Relaxed structures from a DFT study of Ga on Hf's site near the interface of amorphous HfO2 on amorphous InGa3Zn2O8

They can include metastable forms and reference structures, such as a clean host or a free molecule. Learned potentials proposed many of the starting structures, and made any amorphous part.

A periodic cell (Ga61Hf79In20O320Zn40, net moment 1 μB), relaxed in HSE06:
520
Lattice="11 11 0 -11 11 0 0 0 25.96" pbc="T T T"
O -4.721 8.384 0.027
O 6.287 8.385 0.002
Ga 0.857 4.866 0.177
Ga 0.848 15.815 0.204
O 0.623 1.341 0.379
O 0.622 12.321 0.394
Ga -9.203 9.329 0.569
Ga 1.814 9.359 0.567
O 4.498 5.753 0.723
O -6.733 10.984 0.668
O 4.318 10.98 0.655
O 4.513 16.735 0.742
O 0.553 8.041 0.791
O 0.508 19.044 0.843
O -0.736 5.853 0.939
O -7.559 8.449 0.916
O 3.455 8.463 0.911
Zn -6.247 12.893 0.992
Zn 4.764 12.882 1
O -0.729 16.815 0.957
In -1.266 2.437 1.097
In -1.277 13.433 1.103
O -3.295 9.962 1.321
O 7.7 9.956 1.311
O 1.82 5.51 1.666
O -3.808 5.867 1.719
Zn 7.286 11.844 1.705
Zn -3.725 11.856 1.71
O 1.832 16.499 1.67
O -3.826 16.844 1.716
Zn -3.907 7.973 1.798
Zn 7.066 7.957 1.784
In -1.222 9.828 1.849
In 9.77 9.798 1.833
O -9.971 10.364 1.933
O 1.016 10.354 1.948
Ga -6.503 9.773 2.096
Ga 4.507 9.774 2.094
Ga -9.604 12.291 2.128
Ga 1.389 12.29 2.141
O -4.788 13.613 2.147
O 6.224 13.615 2.144
Zn -5.293 15.571 2.111
Zn 5.719 15.573 2.095
O -7.856 13.028 2.18
O 3.145 13.016 2.178
Ga 0.501 6.776 2.256
Ga 0.516 17.757 2.272
O -1.993 18.765 2.348
O 0.582 3.021 2.391
In 3.458 6.772 2.445
O -1.944 7.804 2.352
O 0.586 14.033 2.382
O -2.105 3.723 2.549
Ga -2.099 5.607 2.542
O -1.656 11.863 2.479
O 9.337 11.855 2.466
In 3.468 17.759 2.467
O -2.11 14.72 2.554
Ga -2.114 16.606 2.555
Zn 2.612 3.846 2.694
Zn 2.628 14.834 2.696
O -5.775 8.079 2.855
O 5.221 8.077 2.861
O -5.231 11.05 2.981
O 5.77 11.052 2.994
O 1.705 7.853 3.143
O 1.721 18.851 3.143
O 4.216 4.919 3.362
O 4.235 15.899 3.367
O -0.406 5.783 3.54
O -7.665 10.17 3.467
O 3.33 10.171 3.455
Zn -3.448 13.866 3.641
Zn 7.557 13.861 3.628
O -0.405 16.791 3.555
Ga -9.498 9.663 3.712
Ga 1.501 9.659 3.735
Zn -6.955 12.013 3.705
Zn 4.034 12.005 3.71
Ga 0.163 4.062 3.888
Ga 0.169 15.068 3.885
O -0.703 9.665 3.998
O -0.718 20.633 3.964
O -9.833 11.748 4.062
O 1.175 11.769 4.075
O -2.805 6.07 4.298
O -2.805 17.035 4.329
In -1.932 7.971 4.501
Ga -4.238 10.678 4.463
Ga 6.746 10.652 4.475
In -0.905 11.808 4.523
In 10.085 11.784 4.49
In -1.963 18.952 4.496
O 1.893 4.281 4.559
O 1.903 15.27 4.558
Ga -5.518 7.891 4.693
Ga 5.442 7.867 4.713
O -3.883 8.91 4.663
O 7.09 8.886 4.682
O 3.489 6.915 4.868
O -2.972 12.011 4.92
O 8.03 11.964 4.942
O 3.473 17.886 4.861
O -0.743 2.942 5.029
O -0.745 13.975 5.037
O -4.42 14.592 5.084
O 6.618 14.583 5.092
Ga 3.453 5.067 5.153
Ga 3.469 16.047 5.15
O -7.331 12.968 5.272
O 3.691 12.978 5.272
Ga -3.763 5.205 5.562
O 1.62 9.317 5.585
Ga -3.77 16.184 5.608
O 1.606 20.318 5.561
O 5.917 6.447 5.737
O -5.085 6.453 5.706
O -5.123 11.283 5.946
O 5.887 11.25 5.984
In -9.103 12.243 6.009
In 1.904 12.285 6.026
Ga 2.764 8.035 6.117
Ga 2.772 19.049 6.068
Zn -5.95 13.913 6.177
Zn 5.089 13.901 6.164
O -6.419 8.713 6.272
O 4.575 8.709 6.328
O -1.274 18.916 6.449
O -0.202 0.319 6.534
O -1.25 7.919 6.451
O -0.168 11.378 6.577
Zn 0.025 9.36 6.703
Zn 0.02 20.323 6.677
Ga -0.545 3.386 6.795
O 4.048 4.542 6.825
Ga 7.475 12.107 6.773
Ga -3.532 12.171 6.757
Ga -0.558 14.435 6.803
O 4.103 15.543 6.817
Ga -6.249 10.394 7.054
Ga 4.751 10.389 7.107
O -0.404 5.139 7.205
O 1.029 2.585 7.348
O -3.008 5.175 7.268
O 1.07 13.707 7.309
O -3.036 16.166 7.328
O -0.444 16.19 7.255
Zn -5.333 7.278 7.39
Zn 5.655 7.258 7.42
O -7.962 11.005 7.361
O 3.062 11.062 7.387
O -1.901 2.324 7.583
Ga -1.823 6.597 7.593
O 6.341 13.328 7.576
O -4.69 13.357 7.559
O -1.908 13.382 7.575
Ga -1.876 17.617 7.608
O 2.076 7.399 7.684
O -2.655 10.796 7.715
O 2.067 18.485 7.667
O 8.331 10.772 7.809
O -3.596 7.64 8.206
O 7.417 7.656 8.229
Ga -1.092 11.722 8.221
Ga 9.953 11.65 8.198
Zn 0.954 16.952 8.197
Zn 0.96 5.867 8.252
O -5.193 10.345 8.53
O 0.507 9.801 8.626
O 5.802 10.396 8.6
In -3.299 3.614 8.701
Ga 4.26 15.71 8.735
O 0.428 20.869 8.657
Ga 4.215 4.677 8.756
Ga -3.489 9.432 8.782
Ga 7.461 9.418 8.848
In -3.326 14.587 8.826
O -6.423 6.703 8.877
O 4.55 6.691 8.889
Ga -8.764 10.38 8.898
Ga 2.244 10.402 8.907
Zn 1.81 2.685 9.033
Zn 1.777 13.665 9.02
Zn -5.389 12.399 9.141
O -7.213 13.881 9.146
O 3.792 13.934 9.149
O -0.738 6.822 9.163
Zn 5.506 12.533 9.172
O -0.771 17.946 9.183
Ga 2.861 7.408 9.425
Ga 2.881 18.446 9.39
O -5.004 15.667 9.518
O 6.04 15.678 9.533
O 2.4 16.535 9.524
O 2.403 5.44 9.58
O -7.506 9.211 9.562
O 3.475 9.205 9.57
O -1.964 9.22 9.919
O -3.651 12.824 9.877
Ga -0.188 8.7 9.964
O -8.964 11.806 9.993
O 1.982 11.833 9.987
O 9.938 12.001 10.041
O -0.945 12.091 10.035
Ga -0.242 19.754 10.013
In -4.607 6.691 10.145
O 8.96 9.318 10.143
O 7.194 13.065 10.112
In 6.333 6.638 10.164
O -2.146 4.152 10.485
O 6.427 8.824 10.474
O -4.482 8.902 10.482
Ga -1.404 5.854 10.637
O 1.378 7.792 10.576
O -2.063 15.19 10.559
Ga -1.367 16.919 10.639
O 1.379 18.886 10.573
Ga -6.09 9.856 10.677
Ga 4.875 9.905 10.663
O 4.83 11.725 10.747
O 1.108 3.166 10.758
O -6.069 11.668 10.758
O 1.22 14.251 10.769
Ga 8.326 11.919 10.989
Ga -2.576 12.043 11.045
O -2.785 6.869 11.137
Zn -10.447 11.546 11.143
In -7.525 13.019 11.146
Zn 0.55 11.42 11.208
In 3.371 13.105 11.158
O -2.839 17.809 11.182
Ga 1.913 15.968 11.298
Ga 1.863 4.825 11.397
Ga -2.883 8.806 11.586
O 0.078 16.436 11.643
O 3.558 4.03 11.713
O -0.004 5.338 11.675
Ga 7.937 8.805 11.668
Zn 7.265 14.439 11.652
O 3.52 15.124 11.731
O 0.116 9.588 11.777
O 0.164 20.69 11.81
O -5.731 6.646 11.888
O 5.142 6.657 11.872
In -0.687 3.138 12.014
In -0.517 14.166 12.04
O -2.606 10.593 12.105
O 7.653 10.688 12.174
Zn -3.101 15.202 12.332
O -6.504 9.319 12.367
O 4.512 9.409 12.385
Ga 4.769 5.052 12.542
Ga 1.106 8.096 12.477
O 8.441 13.048 12.501
O -2.663 13.223 12.537
Ga 4.835 16.053 12.541
Ga 1.214 19.146 12.466
O 2.088 6.381 12.812
O 2.127 17.41 12.8
O 0.137 1.33 12.89
O -8.002 12.073 12.938
O 2.87 12.083 12.863
O 0.057 12.319 12.894
O 6.07 14.815 13.049
Zn -5.217 8.102 13.188
Zn 5.667 8.073 13.171
O -4.758 15.168 13.162
O 1.308 3.812 13.323
O 7.583 8.244 13.349
O -3.333 8.296 13.294
O -0.418 7.429 13.396
Zn 10.443 10.449 13.445
Zn -1.055 10.557 13.353
O -0.363 18.562 13.366
Zn 3.374 10.3 13.534
O 1.074 14.752 13.484
Zn -7.453 10.29 13.625
O -1.549 15.575 13.587
O -1.334 4.203 13.745
Hf 0.193 5.55 13.832
Hf 0.249 16.648 13.808
O 2.096 8.682 14.042
Hf 1.735 2.086 14.063
Hf 7.424 11.792 14.059
O 2.171 19.692 14.056
Ga -3.315 12.557 14.177
Hf 1.741 13.02 14.174
O 4.302 16.311 14.329
O 4.198 5.254 14.353
Zn -2.071 7.553 14.506
Zn -1.983 18.688 14.494
Hf 3.104 6.947 14.669
O 8.924 10.684 14.676
Hf 3.204 17.962 14.673
O -2.512 11.061 14.836
O 4.908 7.863 14.947
O 5.709 12.816 14.88
O -5.021 13.059 14.862
O -6.053 7.97 14.961
O 0.04 10.422 15.021
O -10.595 10.596 15.133
O 6.182 10.436 15.225
Hf 5.321 14.774 15.157
Hf -5.431 15.054 15.164
O 1.595 5.702 15.322
O 8.532 13.106 15.295
O -2.134 13.493 15.323
O 1.655 16.783 15.315
O -5.315 10.461 15.4
O 2.968 10.905 15.353
O 3.147 13.906 15.421
O -7.76 10.754 15.503
O -7.772 13.67 15.487
O -3.948 4.854 15.592
O -1.025 5.923 15.574
O -0.851 17.072 15.575
Hf -2.089 4.123 15.688
O -3.858 16.153 15.719
O 0.65 2.005 15.769
Hf -1.934 15.382 15.824
O 0.722 12.799 15.892
O -3.077 7.852 16.142
Hf 1.441 9.476 16.078
Hf -1.101 11.827 16.104
Hf 9.978 11.835 16.073
O -2.925 18.937 16.149
Hf -9.404 9.424 16.163
Hf -6.418 12.103 16.153
Hf 4.719 11.534 16.257
Hf 6.194 8.697 16.365
Hf -4.879 8.702 16.544
O 2.615 7.711 16.552
O 2.737 18.668 16.616
O -0.077 8.058 16.734
O 0.032 19.139 16.817
O -0.036 15.058 16.929
O -0.067 4.046 16.963
Hf 0.582 6.141 17.017
Hf 0.726 17.225 17.077
Hf 1.835 2.987 17.171
Hf 1.897 13.988 17.16
O -5.639 14.902 17.157
O 5.295 14.918 17.162
O 4.709 9.729 17.399
O -0.996 10.357 17.534
O 9.925 10.4 17.525
O -5.575 7.066 17.553
O 5.469 7.165 17.602
O -2.575 4.27 17.662
Hf -1.905 8.449 17.743
O -5.101 12.128 17.66
O 6.016 12.121 17.7
O -2.549 15.301 17.72
O -1.442 1.849 17.843
Hf -4.228 5.493 17.821
O 2.07 10.121 17.835
O 3.51 12.751 17.801
Hf -1.903 19.501 17.829
O -3.562 9.641 17.909
O -8.842 10.116 17.887
O -7.541 12.845 17.896
O -1.464 12.794 17.921
Hf -4.204 16.57 17.913
O 2.116 4.845 17.975
O 7.318 9.551 18.039
O 2.157 15.839 18.017
O -6.056 9.559 18.105
Hf 3.609 8.082 18.373
Hf -7.357 8.011 18.5
O 1.027 1.78 18.602
O -2.835 6.801 18.674
O 1.102 12.888 18.664
O -2.801 17.81 18.715
Hf -0.952 3.65 18.84
O -0.282 5.755 18.87
Hf 5.251 13.746 18.851
Hf -5.753 13.767 18.893
Hf -0.9 14.595 18.863
O -0.256 16.716 18.868
O 1.643 7.552 19.017
O 1.641 18.48 19.019
Hf -4.651 10.843 19.246
Hf 10.125 11.474 19.232
Hf -0.994 11.372 19.285
Hf 2.637 11.488 19.283
Hf 6.535 10.984 19.354
Hf -8.366 11.468 19.351
O -4.915 15.674 19.53
O 6.096 15.651 19.492
O 3.798 6.4 19.625
O -0.934 8.395 19.558
O -0.875 19.37 19.595
O 3.822 17.387 19.702
O -4.11 13.042 19.841
O 6.947 13.051 19.846
Hf 1.755 5.644 19.897
Hf 1.757 16.592 19.946
O 3.441 9.419 19.976
O -6.42 11.903 20.014
O 4.636 11.911 19.978
O -7.812 9.379 20.139
O -2.698 10.748 20.128
O 0.76 10.742 20.136
O -2.17 4.501 20.211
O -10.234 10.738 20.16
O 8.452 10.791 20.155
O -2.133 15.452 20.237
O 0.713 3.917 20.299
O -1.146 2.102 20.449
Hf -1.599 6.469 20.419
O 4.139 14.401 20.445
O 0.693 14.906 20.36
Hf -1.541 17.433 20.442
Hf 0.86 8.743 20.52
O -1.127 13.034 20.475
O -6.869 14.417 20.464
Hf 0.944 19.739 20.566
O -4.902 9.724 20.997
O 6.212 9.772 21.001
O 2.358 12.54 21.148
Hf 4.694 5.314 21.195
O -8.687 12.597 21.16
Hf 4.711 16.276 21.221
O 0.363 6.774 21.265
O -2.974 7.671 21.331
Hf -3.433 14.271 21.283
Hf 7.604 14.283 21.296
O 0.397 17.738 21.285
O -2.91 18.652 21.342
Hf 0.529 2.342 21.54
Hf 0.564 13.267 21.521
O 2.627 5.6 21.731
Hf 4.392 9.045 21.828
Hf -2.944 9.606 21.836
Hf 8.181 9.589 21.847
O 2.638 16.554 21.77
Hf -6.677 9.018 21.907
O -0.773 9.482 21.922
O -4.395 4.893 22.018
O -5.741 7.155 22.033
O 5.29 7.179 21.981
Hf -6.841 12.997 22.04
Hf 4.189 12.981 22.02
O -4.405 15.896 22.018
O -0.666 20.441 21.979
O 2.283 8.441 22.06
O 2.259 19.391 22.192
O -1.912 5.671 22.431
O -6.83 10.945 22.543
O 4.23 10.946 22.519
O -4.827 13.144 22.52
O 6.21 13.146 22.507
O -1.892 16.65 22.457
O -2.322 2.829 22.948
O -2.355 13.797 22.937
O 4.221 14.95 22.921
O -6.81 14.974 22.914
Hf -3.764 17.654 22.947
Hf -3.785 6.658 22.951
O 0.442 3.5 23.141
Hf 1.632 6.784 23.059
O 0.45 14.431 23.138
Hf 1.611 17.713 23.105
O 0.417 0.947 23.247
O 0.418 11.91 23.238
O -3.805 8.68 23.523
O 7.235 8.687 23.498
O -2.36 10.745 23.502
O 8.722 10.722 23.515
Hf -0.375 10.151 23.737
Hf -0.28 21.136 23.792
Hf -1.379 4.408 23.891
O 0.321 8.22 23.94
Hf -1.363 15.338 23.872
O -6.741 8.913 24.04
O 4.275 8.909 23.991
O -7.86 12.703 24.046
O 3.16 12.688 24.018
O 0.331 19.163 24.003
O 3.096 6.373 24.389
Hf -3.928 13.197 24.405
Hf 7.088 13.201 24.408
O 3.1 17.341 24.425
O 0.31 5.806 24.497
O -5.21 5.957 24.485
O 5.784 5.967 24.468
O 0.292 16.752 24.523
Hf 3.935 10.84 24.556
Hf -7.103 10.851 24.576
Hf 1.24 2.203 24.669
O -2.492 6.523 24.704
O -4.952 11.298 24.693
O 6.09 11.297 24.672
Hf 1.261 13.152 24.674
O -2.522 17.549 24.721
Hf 4.126 4.496 24.796
Hf 4.128 15.471 24.803
O -9.114 10.259 24.961
O 1.947 10.296 24.977
O -2.994 3.924 25.069
Hf 7.513 9.946 25.148
O -2.986 14.911 25.063
Hf -3.52 9.955 25.166
Hf -6.369 7.443 25.376
Hf -0.802 7.366 25.386
Hf 4.632 7.461 25.355
O -5.604 14.007 25.404
O 5.405 13.992 25.409
Hf -0.819 18.325 25.415
O -0.344 3.513 25.539
O 2.313 3.837 25.468
O -1.407 9.402 25.507
O -0.342 14.467 25.535
O 2.316 14.8 25.477
O -1.383 20.393 25.533
Zn -3.789 5.491 25.82
Zn -3.799 16.475 25.811
O -2.814 12.279 25.888
O 8.206 12.293 25.887
